DFT results

crystal & space group & system & method & remark & result \\
\hline
CuAl$_2$ & I4/mcm, No. 140 & freestanding (101) thin film (t = 0.75 nm), 12-atomic-layer slab, both surfaces Al-terminated, unrelaxed spacing of 0.34 Å to the subsurface Cu layer, ordered O adlayer (4.3 atoms/nm²) on the top surface, T = 300 K, transport along [1-1-1] & PBEsol on rescaled r2SCAN geometries & not checked against measurements & ballistic conductance per unit width at E − E$_F$ = -0.2 eV 5.32 G₀/nm; ballistic conductance per unit width at E − E$_F$ = -0.1 eV 4.71 G₀/nm; ballistic conductance per unit width at E − E$_F$ = +0.1 eV 4.61 G₀/nm; ballistic conductance per unit width at E − E$_F$ = +0.2 eV 5.49 G₀/nm \\
Pd2Al3 & P-3m1 & free-standing 1.9 nm thick (10-10) film, 16 atomic layers, both faces Al-terminated, 300 K, current along [0001] & RPBE on rescaled r2SCAN geometries & not checked against measurements & ballistic conductance per unit width at E − E$_F$ = -0.2 eV 9.18 G₀/nm; ballistic conductance per unit width at E − E$_F$ = -0.1 eV 8.65 G₀/nm; ballistic conductance per unit width at E − E$_F$ = +0.1 eV 8.59 G₀/nm; ballistic conductance per unit width at E − E$_F$ = +0.2 eV 9.08 G₀/nm \\
Al$_3$Hf & I4/mmm, No. 139 & freestanding (112) thin film (t = 3.05 nm), Al3Ti-type (D0₂₂), 13 atomic layers, at 300 K, current direction [11-1] & r2SCAN & not checked against measurements & Sharvin conductance per unit width 13.0 G₀/nm; ballistic conductance per unit cross-sectional area 0.331 ×10¹⁵ S/m²; area-normalized ballistic conductance relative to bulk 0.682; ratio of electrical conductivity to that of the bulk for a common constant relaxation time 0.463 \\
Ru2Al3 & I4/mmm & free-standing 0.65 nm thick (110) film, 3 atomic layers, 300 K, current along [1-1-1] & PBEsol + non-self-consistent spin-orbit coupling on rescaled r2SCAN geometries & not checked against measurements & ballistic conductance per unit width at E − E$_F$ = -0.2 eV 3.66 G₀/nm; ballistic conductance per unit width at E − E$_F$ = -0.1 eV 4.13 G₀/nm; ballistic conductance per unit width at E − E$_F$ = +0.1 eV 4.21 G₀/nm; ballistic conductance per unit width at E − E$_F$ = +0.2 eV 4.16 G₀/nm \\
Os & P6$_3$/mmc, No. 194 & freestanding (0001) thin film (t = 1.08 nm), 5-atomic-layer slab, ordered H adsorption on the top side at a coverage of 7.7 × 10¹⁴ atoms/cm², conduction along [11-20] at 300 K & PBEsol on rescaled r2SCAN geometries & not checked against measurements & ballistic conductance per unit width at E − E$_F$ = -0.2 eV 16.7 G₀/nm; ballistic conductance per unit width at E − E$_F$ = -0.1 eV 18.0 G₀/nm; ballistic conductance per unit width at E − E$_F$ = +0.1 eV 18.4 G₀/nm; ballistic conductance per unit width at E − E$_F$ = +0.2 eV 18.8 G₀/nm \\
Ag & Fm-3m, No. 225 & freestanding (111) thin film (t = 1.19 nm), 5-atomic-layer slab, ordered H adsorption on the top side at a coverage of 6.9 × 10¹⁴ atoms/cm², conduction along [10-1] at 300 K & PBEsol on rescaled r2SCAN geometries & not checked against measurements & ballistic conductance per unit width at E − E$_F$ = -0.2 eV 9.49 G₀/nm; ballistic conductance per unit width at E − E$_F$ = -0.1 eV 8.65 G₀/nm; ballistic conductance per unit width at E − E$_F$ = +0.1 eV 8.42 G₀/nm; ballistic conductance per unit width at E − E$_F$ = +0.2 eV 9.09 G₀/nm \\
TaN & P-6m2, No. 187 & freestanding (0001) thin film (t = 1.3 nm), 9-atomic-layer slab, Ta termination on both surfaces, ordered F overlayer adsorbed on the upper one at a coverage of 6.7 atoms/nm², 300 K, current ∥ [11-20] & RPBE on rescaled r2SCAN geometries & not checked against measurements; a slightly lower magnetic state may exist & Sharvin conductance per unit width 5.17 G₀/nm; ballistic conductance per unit cross-sectional area 0.306 ×10¹⁵ S/m²; area-normalized ballistic conductance relative to bulk 7.40; ratio of electrical conductivity to that of the bulk for a common constant relaxation time 6.14 \\
Pt$_2$Si & I4/mmm, No. 139 & freestanding (112) thin film (t = 0.41 nm), number of atomic layers: 2, T: 300 K, transport axis: [11-1] & RPBE on rescaled r2SCAN geometries & not checked against measurements & Sharvin conductance per unit width 5.77 G₀/nm; ballistic conductance per unit cross-sectional area 1.08 ×10¹⁵ S/m²; area-normalized ballistic conductance relative to bulk 1.38; ratio of electrical conductivity to that of the bulk for a common constant relaxation time 1.01 \\